Computed values

Task: estimate the HSE06 result for Y3ONTe2 [Pnma].
Answer: computed energy band gap 1.79 eV